DFT results

Q: What does r2SCAN+rVV10 give for lutetium molybdenum oxide (LuMoO$_{4}$) [P2/c]?
A: The net spin moment is 0.00 μB per atom.

Q: What does r2SCAN meta-GGA give for Lu$_{3}$Sb$_{5}$O$_{12}$ [I-43m]?
A: The net spin moment is 0.00 μB per atom.

Task: estimate the HSE06 hybrid DFT result for BaMg(BO3)F [P-6].
Answer: net spin moment 0.00 μB per atom

Q: What does r2SCAN meta-GGA give for Zr$_{7}$GeV$_{16}$O$_{56}$ [R-3]?
A: The net spin moment is 0.00 μB per atom.

Task: estimate the DFT (PBEsol) result for vanadium digermanide [P6$_{2}$22].
Answer: net spin moment 0.00 μB per atom

Q: What does r2SCAN+rVV10 give for La$_{2}$Sc$_{2}$Ge$_{2}$O [I4/mmm]?
A: The net spin moment is 0.23 μB per atom.

Task: estimate the r2SCAN+rVV10 result for P$_{4}$N$_{3}$Cl$_{11}$ [R3].
Answer: net spin moment 0.00 μB per atom

Task: estimate the r2SCAN meta-GGA result for ZrRh36Sn23 [R3].
Answer: net spin moment 0.00 μB per atom

Q: What does r2SCAN meta-GGA give for intermetallic Sc$_{3}$HfIr$_{4}$ [P4/mmm]?
A: The net spin moment is 0.00 μB per atom.

Q: What does r2SCAN+rVV10 give for P$_{2}$S$_{7}$ [P-1]?
A: The net spin moment is 0.00 μB per atom.

Q: What does r2SCAN meta-GGA give for intermetallic YSc$_{2}$Mg$_{2}$ [I4/mmm]?
A: The net spin moment is 0.21 μB per atom.

Task: estimate the r2SCAN meta-GGA result for yttrium aluminum silicide (Y$_{2}$AlSi$_{2}$) [Immm].
Answer: net spin moment 0.00 μB per atom

Task: estimate the r2SCAN+rVV10 result for Ba(IO$_{3}$)$_{2}$·H$_{2}$O [C2/c].
Answer: net spin moment 0.00 μB per atom

Task: estimate the r2SCAN+rVV10 result for lanthanum molybdenum oxide (La$_{7}$Mo$_{7}$O$_{30}$) [R-3] (remark: the magnetic order is undecided).
Answer: net spin moment 0.07 μB per atom

Task: estimate the PBE0 result for lutetium tantalum oxide (Lu$_{3}$TaO$_{7}$) [C222$_{1}$].
Answer: net spin moment 0.00 μB per atom

Task: estimate the r2SCAN meta-GGA result for YAg3Cl6 [R-3].
Answer: net spin moment 0.00 μB per atom

Task: estimate the r2SCAN+rVV10 result for Zr$_{2}$CN [R-3m].
Answer: net spin moment 0.00 μB per atom

Q: What does HSE06 hybrid DFT give for ordered Ga$_{0.875}$Al$_{0.125}$Sb [F-43m]?
A: The net spin moment is 0.00 μB per atom.

Task: estimate the r2SCAN+rVV10 result for Cu$_{2}$ZnGeSeS$_{3}$ [Cm].
Answer: net spin moment 0.00 μB per atom

Q: What does HSEsol give for W2CuYO8 [P2/c]?
A: The net spin moment is 0.00 μB per atom.

Task: estimate the r2SCAN meta-GGA result for intermetallic Fe$_{3}$Pt$_{4}$Ga [Pmmm].
Answer: net spin moment 1.35 μB per atom

Q: What does HSE06 hybrid DFT give for Ba6Mo3SeO18 [R3]?
A: The net spin moment is 0.00 μB per atom.

Task: estimate the r2SCAN meta-GGA result for Cu$_{2}$HgGeTeS$_{3}$ [Cm].
Answer: net spin moment 0.00 μB per atom

Task: estimate the vdW-DF3-opt2 result for ordered GaSe$_{0.5}$S$_{0.5}$ [P-3m1].
Answer: net spin moment 0.00 μB per atom

Q: What does r2SCAN meta-GGA give for Pr4Cu3Bi8 [P-42m] (remark: 4f moments left out)?
A: The net spin moment is 0.00 μB per atom.

Task: estimate the r2SCAN+rVV10 result for La$_{4}$Se$_{2}$Cl$_{3}$ [P-3m1].
Answer: net spin moment 0.00 μB per atom

Task: estimate the r2SCAN+rVV10 result for D019 Ti$_{3}$In [P6$_{3}$/mmc].
Answer: net spin moment 0.00 μB per atom

Task: estimate the r2SCAN meta-GGA result for YRhSn2 [Cmcm].
Answer: net spin moment 0.00 μB per atom

Q: What does r2SCAN meta-GGA give for Ta2W [I4/mmm]?
A: The net spin moment is 0.00 μB per atom.

Q: What does HSE06+D3 give for Zn2TeO5 [C2/c]?
A: The net spin moment is 0.00 μB per atom.

Task: estimate the r2SCAN meta-GGA result for GeAs$_{4}$Te$_{7}$ [P-3m1].
Answer: net spin moment 0.00 μB per atom

Task: estimate the r2SCAN+rVV10 result for La3SiBr3 [Pm-3m].
Answer: net spin moment 0.00 μB per atom